Crystal  Symmetry  Theory  Result
CsFeSe₂  C2  DFT-r2SCAN  largest atomic moment 3.51 μB; magnetisation 0.00 T; lead of parallel spins over the best other order -379 meV per magnetic atom
LaMnRhSi2  I-4m2  DFT-r2SCAN  formation energy -0.88 eV per atom
LuIr₂B₂  Fddd  PBEsol, at 300 K with vibrations  volume at 300 K with vibrations by PBEsol 14.18 Å³ per atom
Lu2PdP2  P63/mmc  DFT-r2SCAN  net magnetic moment 0.00 μB per atom
Li3SbS4  I-42m  DD-r2SCANH with spin-orbit coupling  calculated band gap 4.23 eV
Co3CrO4(OH)4  P212121  DFT-r2SCAN  volume 7.0 Å³ per atom
KNa2P  Fm-3m  G0W0 with the Wannier-Mott model (from r2SCAN)  energy of the lowest direct exciton by G0W0 and the Bethe-Salpeter equation 2.28 eV
Cr₅BeB₄  P4/m  DFT-r2SCAN  density 6.12 g/cm³; energy above competing phases 14 meV/atom; cohesive energy 4.96 eV/atom; states at Fermi level 0.26 per eV per atom